When CaCd3O4 (Pm-3m) is calculated with RPA@r2SCAN, the ΔE_mix vs. Fm-3m CaO and Fm-3m CdO is -6.063 meV atom⁻¹.

When Ca3CdO4 (Pm-3m) is calculated with RPA@r2SCAN, the ΔE_mix vs. Fm-3m CaO and Fm-3m CdO is -15.9 meV atom⁻¹.

We ran MACE-MPA-0 (machine-learned potential) on CaCdO2 (P4/mmm) and found that its ΔE_mix vs. Fm-3m CaO and Fm-3m CdO is -18.01 meV atom⁻¹.